Computed values

TaN(001)/a-HfO₂/TaN(001) (+4.8 O/nm²), Ta atom (bonded to 5 N at 1.98 to 2.40 Å and 1 O at 2.23 Å; 2.0 Å from the defect's centre; in the electrode's outer plane) at an O vacancy (2.0 Å into the amorphous HfO2 from the electrode's outer plane) in a stack; r²SCAN ΔSCF (remark: atoms' shifts narrowly missed their lab check; one small model of the interface; the stack has a lower, rebuilt form; includes a wider rearrangement of the stack; atoms move off their sites; a lower structure may be missing); Ta 4f core-level shift relative to the same atom in the defect-free structure: 0.04 eV